DFT results

formula; space group; functional; remark; result
Ga₃PSb₂; I4̄m2; hybrid DFT (HSE06); -; atomic volume 25.9 Å^3/atom
MgYAuGa; F-43m; MACE-MPA-0 (machine-learned potential); -; "polycrystalline shear modulus in the Voigt-Reuss-Hill approximation 27.43 GPa; modulus of elasticity (Hill average) 73.10 GPa; C11 99.27 GPa; C12 59.30 GPa; C44 33.91 GPa; Poisson's ratio (Voigt–Reuss–Hill average) 0.332"
Cu₄NiAl; P4/mmm; DFT (r2SCAN); -; "density 8.044 g/cm^3; ⟨dNN⟩ 2.465 Å; unit-cell edge length a 2.890 Å; cell length c 8.400 Å; average nearest-neighbor distance at the 12-coordinate Al site 2.639 Å"
TaIrNiZn; I-4m2; DFT (r2SCAN); doubtful; "phonon-limited basal-plane resistivity at 300 K 34.32 μΩ cm; ρc (phonon-limited, 300 K) 59.13 μΩ cm; EPC constant λ 0.111; electronic mean free path at T = 300 K 31.62 nm"